Computed values

With PBE0-D3(BJ)//ωB97X-D3(BJ), we obtain for the gas-phase dissociation MoO2I → MoO2 + I (remark: not checked against measurements) an energy required to break the bond at T = 0 K of 3.20 eV.